DFT results

GaAs (space group F-43m), ordered alloy with Sn on 1 of 8 Ga sites, neutral Ga7SnAs8 cell of symmetry F-43m, in tension along [111], other stresses relaxed / r2SCAN / deformation energy ΔE at 15% strain in tension: 132.3 meV/atom / deformation energy ΔE at 16.4% strain in tension: 154.6 meV/atom / deformation energy ΔE at 17.5% strain in tension: 171.0 meV/atom / deformation energy ΔE at 18.1% strain in tension: 180.5 meV/atom / deformation energy ΔE at 18.8% strain in tension: 189.9 meV/atom / deformation energy ΔE at 20% strain in tension: 207.3 meV/atom